First-principles data

A Zn atom (bonded to 4 O; 2.48 Å from the defect) at an O vacancy (charge +2; the missing O was bonded to 1 In and 3 Zn; nearest metals Zn at 2.3 Å, Zn at 2.3 Å, Zn at 2.5 Å, In at 2.5 Å and Zn at 3.1 Å) in amorphous In-Zn-O with In:Zn = 1:3 was studied in HSE06 on r²SCAN geometries (remark: such values missed their lab check; a learned potential made the glass; includes a lasting rearrangement of the glass), where its quadrupole coupling C_Q of ⁶⁷Zn equals 39.4 MHz.

A Zn atom (bonded to 5 O; to 4 O without the defect; 2.57 Å from the defect) at interstitial H (charge +1; as a hydroxyl; nearest metals Zn at 2.2 Å, Zn at 2.4 Å, Zn at 2.6 Å, Zn at 2.7 Å and In at 2.8 Å) in amorphous In-Zn-O with In:Zn = 1:5 was studied in HSE06 on r²SCAN geometries (remark: such values missed their lab check; a learned potential made the glass), where its quadrupole coupling C_Q of ⁶⁷Zn equals -16.4 MHz.

A Zn atom (bonded to 4 O; 3.78 Å from the defect) at an O vacancy (charge 0; the missing O was bonded to 1 Ga and 3 Zn; nearest metals Zn at 1.4 Å, Zn at 1.8 Å, Zn at 1.8 Å, Ga at 3.2 Å and Zn at 3.2 Å) in amorphous Ga-Zn oxide (Ga:Zn = 1:2) was studied in r²SCAN (remark: such values missed their lab check; a learned potential made the glass; includes a lasting rearrangement of the glass), where its quadrupole coupling C_Q of ⁶⁷Zn equals 9.7 MHz and its field-gradient asymmetry η equals 0.88.

Within LAK on r²SCAN geometries, a Zn atom (neighbours O at 1.92, 2.00 and 2.06 Å; H at 1.59 Å; nearest metal Ga at 2.83 Å; 1.59 Å from the defect) at an O vacancy holding two H (charge 0; as two H on metals; the missing O was bonded to 2 Ga and 1 Zn; nearest metals Ga at 1.8 Å, Ga at 1.9 Å, Zn at 2.4 Å, Zn at 2.6 Å and Ga at 3.4 Å) in amorphous Ga-Zn-O with Ga:Zn = 1:1 (remark: such values missed their lab check; a learned potential made the glass; includes a lasting rearrangement of the glass) is found to have a quadrupole coupling C_Q of ⁶⁷Zn of 22.4 MHz and a field-gradient asymmetry η of 0.16.

A Zn atom (bonded to 5 O; to 4 O without the defect; 2.64 Å from the defect) at interstitial H (charge -1; as a hydroxyl; nearest metals Zn at 2.3 Å, Zn at 2.4 Å, Zn at 2.6 Å, Ga at 2.6 Å and Zn at 2.6 Å) in amorphous Ga-Zn-O with Ga:Zn = 1:5 was studied in r²SCAN (remark: such values missed their lab check; a learned potential made the glass; metals trap two of the electrons, and in HSE06 such forms are almost never as stable as charge +1; includes a lasting rearrangement of the glass), where its quadrupole coupling C_Q of ⁶⁷Zn equals 17.2 MHz and its field-gradient asymmetry η equals 0.24.

Within LAK on r²SCAN geometries, a Zn atom (bonded to 4 O; 3.75 Å from the defect) at an O vacancy with one H 2.1 Å away (charge -1; as H on metal; the missing O was bonded to 2 In and 2 Zn; the metals nearest to the vacant site are In at 1.4 Å, Zn at 2.2 Å, Zn at 2.6 Å, Zn at 2.7 Å and In at 2.7 Å) in non-crystalline In–Ga–Zn oxide with [In]:[Ga]:[Zn] = 5:1:6 (remark: such values missed their lab check; a learned potential made the glass; the structure isn't a minimum in HSE06; it may ionize in a larger cell; metals trap two of the electrons, and in HSE06 such forms are almost never as stable as charge +1) is found to have a quadrupole coupling C_Q of ⁶⁷Zn of 15.6 MHz.

A Zn atom (bonded to 4 O; 3.47 Å from the defect) at interstitial H (charge -1; as a hydroxyl; nearest metals Ga at 2.5 Å, Ga at 2.5 Å, Ga at 2.8 Å, In at 2.8 Å and In at 3.0 Å) in non-crystalline In–Ga–Zn oxide with [In]:[Ga]:[Zn] = 1:2:1 was studied in r²SCAN (remark: such values missed their lab check; a learned potential made the glass; it may ionize in a larger cell; metals trap two of the electrons, and in HSE06 such forms are almost never as stable as charge +1; includes a lasting rearrangement of the glass; the sign means little, as η is near 1), where its quadrupole coupling C_Q of ⁶⁷Zn equals 27.4 MHz and its field-gradient asymmetry η equals 0.95.

A Zn atom (bonded to 4 O; 3.19 Å from the defect) at interstitial H (charge +1; as a hydroxyl; nearest metals Ga at 2.4 Å, Ga at 2.5 Å, Zn at 2.6 Å, Zn at 2.7 Å and Ga at 2.9 Å) in non-crystalline In–Ga–Zn oxide with [In]:[Ga]:[Zn] = 1:3:6 was studied in LAK on r²SCAN geometries (remark: such values missed their lab check; a learned potential made the glass), where its quadrupole coupling C_Q of ⁶⁷Zn equals 18.9 MHz.

A Zn atom (neighbours O at 1.97, 2.00, 2.16 and 2.17 Å; H at 1.76 Å; nearest metal Zn at 2.66 Å; 1.76 Å from the defect) at an O vacancy holding one H (charge -1; as H on metal; the missing O was bonded to 2 In and 2 Zn; nearest metals Zn at 1.9 Å, In at 1.9 Å, Zn at 2.4 Å, In at 2.6 Å and Zn at 3.0 Å) in amorphous In-Zn oxide (In:Zn = 1:2) was studied in HSE06 on r²SCAN geometries (remark: such values missed their lab check; a learned potential made the glass; it may ionize in a larger cell; metals trap two of the electrons, and in HSE06 such forms are almost never as stable as charge +1; the sign means little, as η is near 1), where its quadrupole coupling C_Q of ⁶⁷Zn equals 15.7 MHz and its field-gradient asymmetry η equals 0.98.

Within LAK on r²SCAN geometries, a Zn atom (bonded to 4 O; 2.75 Å from the defect) at interstitial H (charge -1; as a hydroxyl; nearest metals In at 2.5 Å, Zn at 2.7 Å, Zn at 2.7 Å, In at 3.6 Å and Ga at 3.6 Å) in low-density a-InGaZnO4 (ρ = 4.75 g/cm³) (remark: such values missed their lab check; a learned potential made the glass; metals trap two of the electrons, and in HSE06 such forms are almost never as stable as charge +1) is found to have a quadrupole coupling C_Q of ⁶⁷Zn of 35.6 MHz.

A Zn atom (neighbours O at 1.97, 2.00 and 2.03 Å; H at 1.62 Å; nearest metal Zn at 2.70 Å; 1.62 Å from the defect) at an O vacancy holding one H (charge -1; as H on metal; the missing O was bonded to 2 In and 2 Zn; nearest metals Zn at 2.1 Å, Zn at 2.2 Å, In at 2.5 Å, In at 2.5 Å and In at 3.2 Å) in amorphous In-Zn-O with In:Zn = 2:1 was studied in r²SCAN (remark: such values missed their lab check; a learned potential made the glass; the structure isn't a minimum in HSE06; it may ionize in a larger cell; metals trap two of the electrons, and in HSE06 such forms are almost never as stable as charge +1; includes a lasting rearrangement of the glass), where its quadrupole coupling C_Q of ⁶⁷Zn equals -18.4 MHz and its field-gradient asymmetry η equals 0.60.

Within r²SCAN, a Zn atom (bonded to 4 O; 3.93 Å from the defect) at an O vacancy (charge 0; the missing O was bonded to 1 In, 1 Ga and 1 Zn; nearest metals Ga at 1.4 Å, Zn at 1.6 Å, In at 2.1 Å, Zn at 3.3 Å and Zn at 3.4 Å) in non-crystalline In–Ga–Zn oxide with [In]:[Ga]:[Zn] = 5:1:3 (remark: such values missed their lab check; a learned potential made the glass) is found to have a quadrupole coupling C_Q of ⁶⁷Zn of -22.3 MHz and a field-gradient asymmetry η of 0.89.

Within HSE06 on r²SCAN geometries, a Zn atom (bonded to 4 O; 3.26 Å from the defect) at an O vacancy holding one H (charge -1; as H on metal; the missing O was bonded to 1 In and 2 Zn; nearest metals Zn at 1.2 Å, In at 1.8 Å, Zn at 2.0 Å, Zn at 3.2 Å and Zn at 3.3 Å) in non-crystalline In–Ga–Zn oxide with [In]:[Ga]:[Zn] = 2:1:3 (remark: such values missed their lab check; a learned potential made the glass; it may ionize in a larger cell; metals trap two of the electrons, and in HSE06 such forms are almost never as stable as charge +1) is found to have a quadrupole coupling C_Q of ⁶⁷Zn of -30.5 MHz.

Within r²SCAN, a Zn atom (bonded to 4 O; 3.13 Å from the defect) at interstitial H (charge -1; as a hydroxyl; nearest metals Ga at 2.4 Å, Ga at 2.6 Å, Ga at 2.9 Å, Zn at 3.0 Å and Ga at 3.1 Å) in amorphous Ga-Zn oxide (Ga:Zn = 2:1) (remark: such values missed their lab check; a learned potential made the glass; metals trap two of the electrons) is found to have a quadrupole coupling C_Q of ⁶⁷Zn of 35.8 MHz and a field-gradient asymmetry η of 0.25.

Within r²SCAN with semicore states, a Zn atom (bonded to 4 O at 1.97 to 2.04 Å) in amorphous Ga-Zn-O with Ga:Zn = 5:1 (defect-free, melt-quenched sample 6) (remark: such values missed their lab check; a learned potential made the glass) is found to have a quadrupole coupling C_Q of ⁶⁷Zn of 16.6 MHz.

Within HSE06 on r²SCAN geometries, a Zn atom (with a share of the trapped electrons; neighbours O at 1.94 and 1.99 Å; H at 1.88 Å; nearest metal Zn at 2.76 Å; 1.88 Å from the defect) at an O vacancy holding one H (charge -1; as H on metal; the missing O was bonded to 1 In and 2 Zn; nearest metals Zn at 1.8 Å, In at 2.4 Å, Zn at 2.4 Å, In at 3.4 Å and Zn at 3.7 Å) in amorphous In-Zn oxide (In:Zn = 1:1) (remark: such values missed their lab check; a learned potential made the glass; it may ionize in a larger cell; metals trap two of the electrons, and in HSE06 such forms are almost never as stable as charge +1) is found to have a quadrupole coupling C_Q of ⁶⁷Zn of 15.4 MHz and a field-gradient asymmetry η of 0.79.

Within r²SCAN with semicore states, a Zn atom (bonded to 5 O at 1.95 to 2.32 Å) in non-crystalline In–Ga–Zn oxide with [In]:[Ga]:[Zn] = 1:3:2 (defect-free, melt-quenched sample 6) (remark: such values missed their lab check; a learned potential made the glass) is found to have a quadrupole coupling C_Q of ⁶⁷Zn of -23.3 MHz.